## AlB2-type tantalum diboride (P6/mmm), [0001]–[11-20] shear strain: +3.6%
WC results
mean density of states in a window of roughly ±0.2 eV centred on EF: 0.331 states/eV per atom
average electron speed at the Fermi level: 8.647 10⁵ m/s

## B11 TiAu (P4/nmm), +2% biaxial strain in the (001) plane, other dimensions held
LDA+SOC results
mean density of states in a window of roughly ±0.2 eV centred on EF: 0.581 states/eV per atom
average electron speed at the Fermi level: 3.616 10⁵ m/s

## Co2TaSi2 (I4/mmm), +2.4% biaxial strain in the (100) plane, other dimensions held
DFT-r2SCAN results
mean density of states in a window of roughly ±0.2 eV centred on EF: 0.450 states/eV per atom
strain energy per atom: 22.71 meV/atom
mean in-plane normal stress in the tension-positive convention: 11.62 GPa

## Au6AgAl2 (Fmmm)
DFT-HSE06 results
mean density of states in a window of roughly ±0.2 eV centred on EF: 0.228 states/eV per atom

## Zr6RuO (P-1)
DFT-r2SCAN results
mean density of states in a window of roughly ±0.2 eV centred on EF: 0.532 states/eV per atom

## ZnSnBi2 (Pmmn)
MGGAC results
mean density of states in a window of roughly ±0.2 eV centred on EF: 0.433 states/eV per atom

## Pt2Cu3Au3 (P2/m)
DFT-r2SCAN results
mean density of states in a window of roughly ±0.2 eV centred on EF: 0.378 states/eV per atom

## TiPt2Al (P4/mmm), -2% biaxial strain parallel to (001)
DFT-HSE06 results
mean density of states in a window of roughly ±0.2 eV centred on EF: 0.310 states/eV per atom
average electron speed at the Fermi level: 6.465 10⁵ m/s
mean in-plane normal stress in the tension-positive convention: -7.862 GPa

## CoPd (P4/nmm)
HISS results
mean density of states in a window of roughly ±0.2 eV centred on EF: 0.430 states/eV per atom
spin polarization near the Fermi level: -48.45 %
maximum spin magnetic moment on a single atom: 2.268 μB
observed: CoPd (phase not stated): ordered moment 2 μB (for Co, neutron diffraction)

## La4Ag3Au (P4/mmm), at 1 GPa
DFT-PBEsol results
mean density of states in a window of roughly ±0.2 eV centred on EF: 1.074 states/eV per atom

## In2S2Te (Immm), using the Sc2S2Te cell parameters
WC results
mean density of states in a window of roughly ±0.2 eV centred on EF: 0.454 states/eV per atom

## Sc3Tl (Pm-3m)
WC+SOC results
mean density of states in a window of roughly ±0.2 eV centred on EF: 1.999 states/eV per atom
average electron speed at the Fermi level: 1.524 10⁵ m/s

## YTiPt2 (P4/mmm), using the YHfPt2 cell parameters
DFT-PBEsol results
mean density of states in a window of roughly ±0.2 eV centred on EF: 0.847 states/eV per atom
average electron speed at the Fermi level: 3.653 10⁵ m/s
VRH shear modulus G: 28.68 GPa
VRH Young's modulus: 78.82 GPa
elastic modulus C11: 130.2 GPa
elastic modulus C12: 80.84 GPa

## MgMoF6 (Fm-3m)
DFT-r2SCAN results
mean density of states in a window of roughly ±0.2 eV centred on EF: 0.866 states/eV per atom
spin polarization near the Fermi level: 100 %
maximum spin magnetic moment on a single atom: 1.757 μB

## Pd5Cu4 (I4/mmm)
AM05 results
mean density of states in a window of roughly ±0.2 eV centred on EF: 0.808 states/eV per atom

## HfSeTe (P3m1)
PBEsol+SOC results
mean density of states in a window of roughly ±0.2 eV centred on EF: 0.225 states/eV per atom

## Sc4NO3 (Pm-3m)
DFT (LDA) results
mean density of states in a window of roughly ±0.2 eV centred on EF: 0.319 states/eV per atom

## TiNb2Al (P42/mmc)
DFT-HSE06 results
mean density of states in a window of roughly ±0.2 eV centred on EF: 0.895 states/eV per atom

## TiCoSi (P-62m)
DFT-r2SCAN results
mean density of states in a window of roughly ±0.2 eV centred on EF: 0.656 states/eV per atom

## ScTaPt4Ga2 (P-6m2), using the ScTaNi4Ga2 cell parameters
N12 results
mean density of states in a window of roughly ±0.2 eV centred on EF: 0.386 states/eV per atom

## PtPdSi (Amm2), +1.5% uniaxial strain parallel to [100]
TPSS results
mean density of states in a window of roughly ±0.2 eV centred on EF: 0.220 states/eV per atom

## rhombohedral perovskite LaCuO3
DFT-HSE06 results
mean density of states in a window of roughly ±0.2 eV centred on EF: 0.159 states/eV per atom

## RuWPtAl (F-43m)
DFT-r2SCAN results
mean density of states in a window of roughly ±0.2 eV centred on EF: 1.030 states/eV per atom
average electron speed at the Fermi level: 2.318 10⁵ m/s

## Ta4Fe5Ge (P4/mmm), using the V4Fe5Ge cell parameters
DFT (LDA) results
mean density of states in a window of roughly ±0.2 eV centred on EF: 0.828 states/eV per atom
spin polarization near the Fermi level: 45.71 %
maximum spin magnetic moment on a single atom: 0.872 μB

## PbGd2NiO5 (Immm)
BEEF-vdW results
mean density of states in a window of roughly ±0.2 eV centred on EF: 0.093 states/eV per atom
spin polarization near the Fermi level: 35.71 %
maximum spin magnetic moment on a single atom: 6.758 μB

## Ta2WGe2 (P4/mbm)
WC results
mean density of states in a window of roughly ±0.2 eV centred on EF: 0.539 states/eV per atom

## Pd4Ge (P4/nbm), using the Au4Ge cell parameters
PBEsol+SOC results
remark: doubtful
mean density of states in a window of roughly ±0.2 eV centred on EF: 0.566 states/eV per atom

## InAlNSb (P3m1)
DFT-HSE06 results
mean density of states in a window of roughly ±0.2 eV centred on EF: 0.218 states/eV per atom

## Cr7Ga (I4/mmm)
rMS-RPBEl results
mean density of states in a window of roughly ±0.2 eV centred on EF: 0.913 states/eV per atom
maximum spin magnetic moment on a single atom: 0.001 μB

## Ag4In3Sn2Sb (P3m1)
SCAN results
mean density of states in a window of roughly ±0.2 eV centred on EF: 0.372 states/eV per atom

## ZnSiSe (P3m1)
DFT-HSE06 results
mean density of states in a window of roughly ±0.2 eV centred on EF: 0.274 states/eV per atom
average electron speed at the Fermi level: 9.417 10⁵ m/s

## MgMnRhPt (F-43m)
r²SCAN+rVV10 results
mean density of states in a window of roughly ±0.2 eV centred on EF: 0.343 states/eV per atom
average electron speed at the Fermi level: 6.282 10⁵ m/s
spin polarization near the Fermi level: 5.50 %
maximum spin magnetic moment on a single atom: 4.026 μB